First-principles data

compound; system; functional; remark; IR intensity per cell from the dynamic dipole normal to the surface [km/mol]
bare GaAs(110); band of the umbrella of CH3 bonded to Si (3 modes per cell) at the reacting site after the step SiMe3(NMe2) → SiMe3* + NMe2*, 1.4 nm² cell; DFT-PBEsol; "not checked against measurements; the product may have lower forms"; 8.8
hydroxylated m-HfO2(-111) (2.3 terminal OH and 2.3 μ-OH per nm²); band of the Hf-O stretch of O bonded to three Hf and Si (one mode per cell) at the reacting site after the step O-H* + Si(nPr)Cl3 → O-Si(nPr)Cl2* + HCl, 1.3 nm² supercell; r2SCAN+rVV10; "not checked against measurements; the product may have lower forms; less sure, as it couples to atoms that were held"; 0.1